- hcp copper, (0001) slab, 10.3 Å slab: PBEsol density of states N(E) averaged over approximately EF ± 0.2 eV 0.351 states/eV per atom
- chalcopyrite AgGaS2 (I-42d), (110) surface, 8.2 Å film: PBE conduction band minimum below the vacuum level 4.30 eV
- triclinic ordered AlTa0.5Nb0.5N2O (No. 1), C substituting for N (C(N)) (site 2 of 4), 6.25% C substitution: PBE lattice parameter a 5.486 Å, unit-cell parameter b 5.833 Å, length of lattice vector c 5.850 Å, average distance from the dopant site to its 3 nearest neighbors 1.983 Å, atomic volume change ΔΩ/Ω0 0.956 %
- LaScAl2O6 (P-3m1): PBE lattice parameter a 3.481 Å, length of lattice vector c 11.54 Å, crystal density 4.577 g/cm³, average nearest-neighbor distance 1.947 Å, average distance d_avg from La to the 6 nearest atoms 2.360 Å
- trigonal InGaBP3 (No. 156), (11-20) slab, 3.7 Å slab: PBE+D3 (remark: doubtful: it includes the strain energy of another functional's geometry) surface energy per unit area 0.42 J/m^2
- rhombohedral LaIn2ScO6 (No. 146): SevenNet-0 (machine-learned potential) bulk modulus B0 132 GPa
- rhombohedral Hf2Ti2CN3 (No. 166), (11-20) slab, 7.8 Å slab: optB88-vdW work function φ 3.61 eV
- C (carbon), substitutional N (N(C)) in a sheet, in-plane strain εxx = εyy = +1.5%, 3.12% N: SCC-DFTB+LJ (tight binding) (remark: doubtful) net magnetic moment of the simulation cell (spin only) 0.000 Bohr magnetons, largest single-site spin moment (m_max) 0.000 Bohr magnetons
- trigonal Ba2SrSn3O9 (No. 164), Cl substituting for O (Cl(O)) (4-fold site), 1 out of 18: r²SCAN substitutional energy 3.35 eV
- zinc-blende hafnium(IV) carbide, (1 1 0) slab, 7.1 Å slab: r²SCAN conduction band minimum below the vacuum level 2.88 eV
- Mg2CdZnO4 (Amm2): PBE+D3 CBM effective mass 0.26 m0
- tetragonal NaLuO2 (No. 141), (0 0 1) slab, 10.1 Å slab: WC conduction band minimum below the vacuum level 1.38 eV
- rhombohedral ordered In0.5Ga0.5P0.5As0.5 (No. 160), neutral vacancy on the In sublattice (V(In)), simulation box of 28 atoms: PBEsol (remark: doubtful: the moment doesn't fit the electron count, so bands are partly filled on this k-mesh) net magnetic moment of the simulation cell (spin only) 0.590 Bohr magnetons, largest single-site spin moment (m_max) 0.072 Bohr magnetons
- GeC, sheet: PBEsol ionisation energy 4.93 eV
- rhombohedral Ti4CN3 (No. 166), (11-20) slab, 6.0 Å slab: LDA density of states N(E) averaged over approximately EF ± 0.2 eV 0.545 states/eV per atom
- orthorhombic ordered AlP0.75As0.25 (No. 38): PET-OMat-S (machine-learned potential) ΔHf -0.59 eV atom⁻¹
- WMoTe4 (P21/m), neutral Te vacancy (site 4 of 4), 24-atom cell, from the pure elements: rev-vdW-DF2 (remark: doubtful: it includes the strain energy of another functional's geometry) defect formation enthalpy ΔHf 1.85 eV
- cubic Fe2RhCo (No. 225), (1 1 0) slab, 6.1 Å slab: PBEsol work function φ 4.93 eV
- rhombohedral ordered LiTa0.5Nb0.5O3 (No. 146), neutral Ta-on-Nb antisite defect (Ta(Nb)), simulation box of 40 atoms: HSE06@PBE calculated widest band gap in the vicinity of the Fermi level 5.495 eV, calculated ε(lowest unoccupied) − ε(highest occupied) 5.495 eV
- rhombohedral ordered PbSe0.2Te0.8 (No. 166), (11-20) slab, 9.0 Å slab: PBEsol conduction band minimum below the vacuum level 3.94 eV
- Al4In2Te3Se3, sheet: r²SCAN (remark: doubtful) ionisation energy 5.66 eV
- trigonal Ti2HfCN2 (No. 164), W substituting for Ti (W(Ti)), 1 out of 8: PBE (remark: doubtful: it includes the strain energy of another functional's geometry) substitutional energy 2.30 eV
- hexagonal TiCrP (No. 189), As substituting for P (As(P)) (6-fold site), 11.1% As substitution: r²SCAN lattice parameter a 6.394 Å, length of lattice vector c 3.259 Å, average distance from the dopant site to its 6 nearest neighbors 2.370 Å, atomic volume change ΔΩ/Ω0 1.315 %
- hexagonal Li2AuP (No. 194), Cd substituting for Li (Cd(Li)), 1 out of 16: AM05 density of states N(E) averaged over approximately EF ± 0.4 eV 0.134 states/eV per atom